Computed values

According to LDA on r²SCAN+rVV10 geometries, a free-standing (110) slab of tetragonal (P42/nmc) ZrO2 with 6 cation layers (indexing cell 3.6 Å × 3.6 Å × 5.2 Å, O-to-NH substitution density of 2 per 26 Å² per side) (remark: not checked against measurements; it may have no barrier to the lower form; sensitive to the arrangement of H; only metastable) has a magnitude of the vacuum-level step across the film of 0.01 eV.
At the r²SCAN+rVV10 level, a cubic HfO2 (111) slab model (space group P-43m, 5 cation layers, no substrate) (1 HF adsorbed on each surface per 44 Å² cell) (remark: not checked against measurements; the film left that phase as it relaxed, and what it became depends on the search; sensitive to the arrangement of H) shows a magnitude of the vacuum-level step across the film of 0.00 eV.
At the PBEsol on r²SCAN+rVV10 geometries level, a free-standing (101) slab of tetragonal (P42/nmc) Hf0.5Zr0.5O2 with 5 cation layers (indexing cell: 3.6 × 3.6 × 5.2 Å, cation order: alternating Hf/Zr planes, H2O coverage: 5 per 45 Å² cell on each face) (remark: not checked against measurements; some molecules are loosely bound and turn easily; sensitive to the arrangement of H) shows a magnitude of the vacuum-level step across the film of 0.91 eV.